We ran r2SCAN on the (010) surface of PbO [Ibam] and found that its surface energy per unit area is 0.1 J m⁻².
When Ge2Ir3Te (100) [P21/c] is calculated with r2SCAN+rVV10, the surface energy per unit area is 0.8 J m⁻².
When sodium tetraselenophosphate (001) [P-421c] is calculated with r2SCAN+rVV10, the surface energy per unit area is 0.4 J m⁻².
We ran r2SCAN+rVV10 on the (401) surface of CdIn3SnP5 [C2221] and found that its surface energy per unit area is 0.9 J m⁻².
We ran r2SCAN on Ca2Ge2N6Sr3 (132) [C2/m] and found that its surface energy per unit area is 1.0 J m⁻².
When O6SnTi2 (11-21) [P321] is calculated with r2SCAN, the surface energy per unit area is 1.1 J m⁻².
When BiCr2GdO6 (100) [Pmc21] is calculated with r2SCAN, the surface energy per unit area is 0.9 J m⁻².
When Ge2Mg2Na2Sr (0001) [R-3m] is calculated with r2SCAN+rVV10, the surface energy per unit area is 0.3 J m⁻².
We ran r2SCAN on germanium monosulfide (10-11) [P63mc] (remark: perhaps lowered by a distortion) and found that its surface energy per unit area is 0.2 J m⁻².
When perovskite-type BInSc3 (310) is calculated with r2SCAN, the surface energy per unit area is 1.5 J m⁻².
When the (0001) surface of TaNbO3F3 [R3m] (another cut) is calculated with r2SCAN, the surface energy per unit area is 1.3 J m⁻².
We ran r2SCAN on the (210) surface of GaAl3As4 [P-43m] and found that its surface energy per unit area is 1.0 J m⁻².
We ran r2SCAN on La2MgO6Si (10-14) [R-3] and found that its surface energy per unit area is 1.3 J m⁻².
When the (110) surface of NiPtS2 [Pmna] (no spin) is calculated with r2SCAN, the surface energy per unit area is 1.0 J m⁻².
When B2NbTa2 (111) [Cmmm] is calculated with r2SCAN, the surface energy per unit area is 3.6 J m⁻².
When iron trialuminide (221) [P42/mnm] (spin-restricted) is calculated with r2SCAN (remark: may be polar), the surface energy per unit area is 2.0 J m⁻².
When the (213) surface of In2SeS2 [I41md] is calculated with r2SCAN+rVV10, the surface energy per unit area is 0.6 J m⁻².
We ran r2SCAN on BBeSc (20-23) [P63/mmc] and found that its surface energy per unit area is 2.1 J m⁻².
We ran r2SCAN on CrGaO3 (11-23) [R3c] (remark: may be polar) and found that its surface energy per unit area is 1.9 J m⁻².
We ran r2SCAN on MgSbZr (101) [Pnma] and found that its surface energy per unit area is 0.7 J m⁻².
When the (010) surface of TiTaO4 [Cmm2] is calculated with r2SCAN, the surface energy per unit area is 0.6 J m⁻².
When the (112) surface of Ta2W3Si10 [I4/mmm] is calculated with r2SCAN, the surface energy per unit area is 2.5 J m⁻².
We ran r2SCAN on C4Cr3Tc2 (20-29) [P63/mmc] (spin-restricted) and found that its surface energy per unit area is 3.4 J m⁻².
We ran r2SCAN on half-Heusler titanium cobalt antimonide (100) (spin-restricted) and found that its surface energy per unit area is 2.1 J m⁻².
We ran r2SCAN on BiSe4Y2 (101) [Imma] and found that its surface energy per unit area is 0.3 J m⁻².
When NiO3Pt (010) [Pna21] is calculated with r2SCAN+U, the surface energy per unit area is 1.9 J m⁻².
We ran r2SCAN+rVV10 on the (100) surface of orthorhombic BeSiN2 [Pna21] and found that its surface energy per unit area is 2.9 J m⁻².
We ran r2SCAN on the (0001) surface of HoV6Sn6 [P6/mmm] and found that its surface energy per unit area is 1.4 J m⁻².
When the (100) surface of ZnIn22SnO32 [P-42m] is calculated with r2SCAN+rVV10, the surface energy per unit area is 0.8 J m⁻².
We ran r2SCAN on La2N3NbO3Ti (10-14) [R3] and found that its surface energy per unit area is 1.4 J m⁻².
When B12Ge3Sn (110) [Ima2] is calculated with r2SCAN, the surface energy per unit area is 1.8 J m⁻².
When hexagonal osmium monoboride (10-10) is calculated with r2SCAN, the surface energy per unit area is 3.2 J m⁻².